Calculated properties

* Ga4Ru3 (space group C2/m), -0.5% biaxial strain in the (100) plane: PW91 density of states within about 0.4 eV of the Fermi energy 0.718 states/eV per atom
* Fe3O4 (space group I4_1/amd): DFT-PBEsol density of states within about 0.4 eV of the Fermi energy 0.504 states/eV per atom, spin polarization around the Fermi energy -66.89 %, largest on-site spin moment 3.481 μB [expt.: Fe3O4 (Fd-3m): ordered moment = 3.7 μB (powder, for Fe, 298 K, B (octahedral) site, room temperature uncertain)]
* HfSSe (space group P-6m2), Te dopant on a Se site (Te_Se), 1 in every 8 substituted: PW91 (remark: doubtful: the average over energy may be far from the value at the Fermi level itself, and can even change the other way) density of states within about 0.4 eV of the Fermi energy 0.260 states/eV per atom
* Cd3Os4Si3 (space group C2/m), neutral Cd on the Os site (Cd_Os) (next to 5 Cd, 4 Os and 4 Si), supercell of 30 atoms: DFT-PBEsol density of states within about 0.4 eV of the Fermi energy 0.517 states/eV per atom